Computed values

r2SCAN+rVV10 gives a surface O atom (bonded to 3 Al; accepting an H bond from O; 2.9 Å below the adsorbate-free surface's top heavy atom) beside intact adsorbed Si2Cl6 on amorphous Al2O3 surface with OH at an areal density of 7.2 nm⁻² (adsorbate coverage of 0.90 per nm²) (remark: one small patch, and a learned potential made the glass; the surface is metastable, as it has a lower form; a bond of the surface opens) a shortest bond length O-Al of 1.78 Å, a longest bond length O-Al of 1.90 Å and a hydrogen-bond length from H to its acceptor (accepted from O) of 1.63 Å.